Computed values

Compound & System & Functional & Remark & ΔE_rxn for passivation against H₂ and Cl₂ molecules at a mid-gap EF of Si (negative exothermic) [eV] & Passivation reaction energy (negative if exothermic) from HCl (Fermi level at mid-gap of Si) [eV] \\
\hline
regular Si-Si bond with added H and Cl near the interface of Si4O5N2 on Si(001) & at a depth of 1.0 Å in the Si from interface 1 & HISS & one site in one model; the defect moves or rebonds away from this site; not checked against measurements & -1.27 & -0.26 \\